Computed values

Ti4SiC2 (Cmcm), (130) surface by r2SCAN meta-GGA -> surface energy 2.0 J/m2
hexagonal ScZr (P-6m2) by r2SCAN meta-GGA -> density 4.72 g/cm³, energy above competing phases 37 meV/atom, cohesive energy 4.83 eV/atom, states at Fermi level 1.26 per eV per atom
hexagonal HfFe3B2 (P6/mmm) by r2SCAN meta-GGA -> magnetisation μ0M in r2SCAN 0.79 T, self-consistent anisotropy field in r2SCAN 3.7 T, self-consistent bound on the energy product in r2SCAN 126 kJ/m³, self-consistent magnetic hardness κ in r2SCAN 1.52
hexagonal FeGa2Al6 (P-62m) by PBEsol+DMFT at 600 K with a fixed double counting -> magnetic ions' share of the states at the poorer edge of the gap by DMFT, taken as 0 if there is no gap or a wide band sets it 0.00 %, mean lasting moment of the Fe atoms by DMFT 0.37 μB
rhombohedral Hf6Zn7 (R-3m) by r2SCAN meta-GGA -> density 11.32 g/cm³, energy above competing phases -2 meV/atom, cohesive energy 4.02 eV/atom, states at Fermi level 0.49 per eV per atom
CaAl2O4 (C2) by a fit to the RPA's screening (on r2SCAN's bands) -> inverse range of the screening 1.37 Å⁻¹
cubic perovskite EuPdH3 by r2SCAN meta-GGA -> states at Fermi level 0.27 per eV per atom
tetragonal Ti4H5 (P-42m) by r2SCAN meta-GGA -> computed band gap 0.0 eV
tetragonal Fe2TcGa(111) surface (I4/mmm) by r2SCAN meta-GGA -> surface energy 2.1 J/m2
In2BiAs (I-42d), (102) surface by r2SCAN meta-GGA -> surface energy 0.4 J/m2
tetragonal Sr2Ca2P2O (I4/mmm) by HSE06 hybrid DFT -> computed band gap 1.9 eV
cubic ThAu2Cd (Fm-3m) by r2SCAN meta-GGA -> formation energy -0.6 eV/atom